Simulation summary

* CuCd2GaS4 in I-42m, biaxial ε∥ = -1.2%, (100) plane: PET-MAD-S 1.6 (machine-learned potential) E_strain 1.346 meV atom⁻¹, average in-plane stress (tensile positive) -0.815 GPa
* Sn2Si2CGe3 in Amm2, uniaxial strain ∥ [010]: +1%: GFN1-xTB (tight binding) E_strain 0.069 meV atom⁻¹, uniaxial stress σ (positive in tension) 0.507 GPa
* HfZrSi2O8 in I-4m2, +1.6% biaxial strain in the (001) plane, other dimensions held: PET-MAD-S 1.6 (machine-learned potential) E_strain 8.003 meV atom⁻¹, average in-plane stress (tensile positive) 7.012 GPa
* Sn3GeO4 in Cm, +2% strain along the [001] axis, no transverse cell relaxation: rev-vdW-DF2 E_strain 0.377 meV atom⁻¹, uniaxial stress σ (positive in tension) 0.628 GPa
* monoclinic Ba2BiTaO6, biaxial ε∥ = -0.5%, (001) plane: PBEsol E_strain 0.506 meV atom⁻¹, average in-plane stress (tensile positive) -0.955 GPa
* GeSi2N4 in Pm, biaxial ε∥ = +1%, (001) plane: PET-MAD-S 1.6 (machine-learned potential) E_strain 2.994 meV atom⁻¹, average in-plane stress (tensile positive) 4.261 GPa
* FePtPdNi in P2/m, +4.5% uniaxial strain along [100]: EAM (force field) E_strain 11.44 meV atom⁻¹, uniaxial stress σ (positive in tension) 6.619 GPa
* Sc3AlN4 in R-3m, +1.5% biaxial strain in the (10-10) plane: PBE E_strain 6.692 meV atom⁻¹, average in-plane stress (tensile positive) 6.473 GPa
* Ag3Zn3Ge2 in Pmm2, +2.4% biaxial (001) strain at constant perpendicular cell length: PBE (remark: doubtful) E_strain 8.941 meV atom⁻¹
* demicheleite-(Cl) (BiSCl) in Pnma, -1% biaxial strain in the (001) plane: SevenNet-0+D3(BJ) (machine-learned potential) E_strain 0.437 meV atom⁻¹, average in-plane stress (tensile positive) -0.275 GPa
* WO2F2 in Pmc21, biaxial ε∥ = +2%, (100) plane: rev-vdW-DF2 E_strain 6.687 meV atom⁻¹, average in-plane stress (tensile positive) 2.850 GPa
* Sn2S3Se, 2D form, uniaxial ε = +6% along the shortest lattice translation: LDA E_strain 25.42 meV atom⁻¹, 2D uniaxial stress σ (positive in tension) 3.303 N/m
* PTeAsSe2, 2D form, uniaxial strain εyy = +3%, y in-plane and ⊥ shortest lattice vector: PBE E_strain 1.450 meV atom⁻¹, 2D uniaxial stress σ (positive in tension) 0.429 N/m
* Mo2SeTe3, sheet, +1% uniaxial strain along a shortest lattice vector, other dimensions held: Stillinger-Weber (force field) E_strain 0.974 meV atom⁻¹, 2D uniaxial stress σ (positive in tension) 0.872 N/m
* TiPdSi2 in Pmc21, +3% biaxial (001) strain at constant perpendicular cell length: PBEsol E_strain 27.18 meV atom⁻¹, average in-plane stress (tensile positive) 9.495 GPa
* Cd4S2SeTe in P3m1, +2.4% shear strain between [0001] and [1-100]: PBEsol E_strain 0.599 meV atom⁻¹, tangential stress 0.293 GPa